Calculated properties

PBEsol predicts that Cu6GaSn (space group Pmm2) (+1.6% biaxial strain in the (001) plane) has a length of lattice vector a of 4.308 Å, a cell parameter along the b axis of 5.425 Å, a length of lattice vector c of 4.499 Å, a mass density of 8.996 g/cm³, an average nearest-neighbor distance of 2.571 Å and a shortest Sn–neighbor distance in the first coordination shell of 2.653 Å.
PBE+D3(BJ) predicts that GaAlO3 (space group R-3c, #167) (lattice parameters set to InAlO3 values) has an average electron effective mass of 0.24 m_e.
rev-vdW-DF2 gives 1T-zirconium(IV) selenide a mass density of 5.488 g/cm³, an average nearest-neighbor distance of 2.696 Å, a length of lattice vector a of 3.765 Å, a length of lattice vector c of 6.140 Å and an average distance from the Zr site to its 6 nearest neighbors of 2.696 Å. When ZrSe2 (P-3m1) is measured, the density is 5.47 g/cm³ and a = 3.79, c = 6.18 Å (CdI2 type).
PBEsol gives Al3P2As (space group P3m1, #156) a mean atomic volume of 21.3 Å³/atom.